* threefold vacancy beside Sc in ZrO2 at Δμ(O) = −3.5 eV: HSE06 hybrid DFT (remark: Fermi level 2 eV below the conduction edge) formation energy 1.50 eV
* Ti-doped Y2O3 (isolated dopant, Δμ(O) = −3.3 eV): HSE06 hybrid DFT (remark: Fermi level 2 eV below the conduction edge) formation energy 0.586 eV
* Ti–VO pair (threefold O site) in HfO2 at Δμ(O) = −3.7 eV: r²SCAN (Freysoldt) (remark: Fermi level 2 eV below the conduction edge) formation energy 1.96 eV